DFT results

TASK gives Cu2InGaS4 (I-42m) a hole mass (harmonic mean over directions) of 0.550 m_e.

DFT (r2SCAN) gives ScTaO4 (P21) (+1.5% shear strain between [100] and [010]) (remark: doubtful: the cell may not be fully relaxed) a hole mass (harmonic mean over directions) of 3.414 m_e.

DFT-PBEsol gives Cs2GeCl5Br (I4mm) (remark: doubtful) a hole mass (harmonic mean over directions) of 1.349 m_e.

DFT (LDA) gives PtN2 (Pa-3) (-0.5% biaxial strain in the (111) plane) a hole mass (harmonic mean over directions) of 0.278 m_e, an energy relative to the unstrained cell of 0.882 meV/atom and a mean in-plane stress, positive in tension of -2.871 GPa.

DFT (r2SCAN) gives NaGeP (P63mc) a hole mass (harmonic mean over directions) of 0.440 m_e.

DFT-PBEsol predicts that Zn3HgCd6S2Te8 (P1) has a hole mass (harmonic mean over directions) of 0.399 m_e.

AM05+U gives Li2PbCrO4 (I-42m) a hole mass (harmonic mean over directions) of 0.365 m_e and a largest spin moment on one atom of 2.019 μB.

DFT (r2SCAN) predicts that Sn2ZrO4 (P42/mbc) (remark: doubtful) has a hole mass (harmonic mean over directions) of 1.619 m_e.

DFT (r2SCAN) gives CdCN2 (R-3m) ((0001) in-plane biaxial strain of -1.6%) (remark: doubtful) a hole mass (harmonic mean over directions) of 0.844 m_e.

DFT-PBEsol predicts that PbMg5S4Se2 (P3m1) (remark: doubtful) has a hole mass (harmonic mean over directions) of 2.687 m_e.

DFT (r2SCAN) predicts that Ta4Ir5P5 (I-4) (pressurized to 2 GPa) (remark: doubtful) has a hole mass (harmonic mean over directions) of 2.172 m_e.

TASK predicts that SrCaPd2O6 (Amm2) (-1.6% uniaxial strain along [010]) has a hole mass (harmonic mean over directions) of 2.129 m_e.

SCAN gives Bi2O3 (P-421c) (remark: doubtful) a hole mass (harmonic mean over directions) of 2.263 m_e.

DFT (r2SCAN) predicts that Mg2AlBiO6 (R3) (remark: doubtful) has a hole mass (harmonic mean over directions) of 2.215 m_e.

r²SCAN+D3(BJ) gives C6H2Cl2O4 (P21/c) ((001) biaxial strain, ε∥ = +2%, ε⊥ = 0) a hole mass (harmonic mean over directions) of 3.220 m_e, an energy relative to the unstrained cell of 1.286 meV/atom and a mean in-plane stress, positive in tension of 0.774 GPa.

DFT (r2SCAN) gives B7N5P2 (I-4m2) (remark: doubtful) a hole mass (harmonic mean over directions) of 0.411 m_e.

DFT-PBEsol predicts that higher manganese silicide Mn4Si7 has a hole mass (harmonic mean over directions) of 1.908 m_e.

r²SCAN+D3(BJ) gives C6H3Cl2NO2 (P21/m) (pressurized to 6 GPa) (remark: doubtful) a hole mass (harmonic mean over directions) of 3.248 m_e.

SCAN+rVV10 predicts that Be2Mg3Se2Te3 (R3m) ((0001) in-plane biaxial strain of +2%) has a hole mass (harmonic mean over directions) of 0.490 m_e, an energy relative to the unstrained cell of 5.660 meV/atom and a mean in-plane stress, positive in tension of 1.683 GPa.

MN12-SX predicts that MgY2SiO6 (R-3) (remark: doubtful) has a hole mass (harmonic mean over directions) of 1.957 m_e.

DFT-PBEsol predicts that MgSc2O4 (Cmce) (keeping the MgLu2O4 lattice) (remark: doubtful) has a hole mass (harmonic mean over directions) of 1.144 m_e.

DFT (r2SCAN) gives YAlCO (R-3m) (-1.6% uniaxial strain along [11-20]) a hole mass (harmonic mean over directions) of 0.428 m_e, an energy relative to the unstrained cell of 3.139 meV/atom and a uniaxial stress, positive in tension of -4.544 GPa.

DFT (r2SCAN) predicts that K3SiCl7 (P4/mbm) (remark: doubtful) has a hole mass (harmonic mean over directions) of 1.601 m_e.

DFT (r2SCAN) gives SbAsTe3 (P21/m) a hole mass (harmonic mean over directions) of 0.502 m_e.